DFT results

HSE06 predicts that a Ga vacancy near the interface of Al2O3 on GaN(0001) (interface 1: Ga-polar GaN(0001) against Al2O3, site 0.8 Å into GaN with 3 N and 1 O neighbours) (remark: one site in one model; a metastable level; includes a wider rearrangement of the stack; not converged with the cell's size; this method missed its lab check) has a (-1/-2) charge transition level above the VBM of GaN of 1.67 eV, a trap depth below the GaN conduction band edge, -1/-2 transition of 1.54 eV, an E(-1/-2) − EV, with EV of amorphous Al2O3 of 2.08 eV and an energy from the -1/-2 transition level up to the amorphous Al2O3 CBM of 3.35 eV.
HSE06 predicts that a Ga dangling bond (backed by three N) with added H near the interface of SiO2 on GaN(1-100) (0.6 Å into the GaN from interface 1) (remark: one site in one model; a lower structure may be missing; the passivant doesn't stay bonded at the defect; the defect moves or rebonds away from this site; this method missed its lab check) has a (+2/0) charge transition level above the VBM of GaN of 1.82 eV.
TASK gives a Si dangling bond (backed by three N) with P in place of the Si near the interface of Si3N4 on the polar faces of GaN (depth 1.0 Å in a-Si3N4 from interface 2 with the N face (000-1) of GaN) (remark: one site in one model; a metastable level in HSE06; the glass itself may hold the carrier; a nearby site is lower; a lower state of another sort isn't counted; the same calculation in HSE06 missed its lab check) a (+2/+1) charge transition level above the VBM of GaN of 0.76 eV.